Computed values

| formula | symmetry | functional | ΔHf [eV per atom] |
|---|---|---|---|
| Gd4Pt2Au7Ga7 | No. 115 | r²SCAN | -0.73 |
| GdPd5In4 | P4/m | r²SCAN | -0.62 |